We ran DFT-PBEsol on neutral fluorine at an interstitial site (F$_{i}$) in layered α-lithium metaaluminate (biaxial ε$_∥$ = -0.75% in (0001) ({111} in cubic indices), 28 atoms/cell, μ$_i$ from the pure elements) and found that its formation energy E$_f$ is 2.42 eV. When the neutral tellurium vacancy (VTe) (next to 3 Ga) in a sheet of GaInTe$_2$ (supercell size: 36 atoms, reference: pure elements) is calculated with DFT-PBEsol, the formation energy E$_f$ is 2.73 eV. We ran DFT-PBE on a neutral O vacancy (site 2 of 4) in MgHfTa2O8 (C2) (24-atom cell, from the pure elements) and found that its formation energy E$_f$ is 5.68 eV. When a neutral Hg-on-Te antisite in Hg2SeTe (P3m1) (36-atom cell, from the pure elements) is calculated with DFT-PBEsol, the formation energy E$_f$ is 1.34 eV. When the neutral phosphorus vacancy (VP) (site 1 of 2) in Al$_4$P$_3$Sb (Amm2) (supercell size: 32 atoms, reference: pure elements) is calculated with LAK (remark: doubtful: it includes the strain energy of another functional's geometry), the formation energy E$_f$ is 3.70 eV. We ran DFT-r2SCAN on the neutral oxygen vacancy (VO) (next to 1 Mg and 1 Nb) in 1:2 ordered perovskite barium magnesium niobium oxide (supercell size: 30 atoms, reference: pure elements) and found that its formation energy E$_f$ is 6.68 eV. When the neutral silicon vacancy (VSi) in Ge$_3$N$_8$Si$_3$ (P31c) (supercell size: 28 atoms, reference: pure elements) is calculated with DFT-PBEsol, the formation energy E$_f$ is 11.86 eV. We ran MACE-MPA-0 (machine-learned potential) on neutral interstitial arsenic (As$_{i}$) in CuAu-ordered AlAs$_2$In (supercell size: 32 atoms, reference: pure elements) and found that its formation energy E$_f$ is 2.15 eV.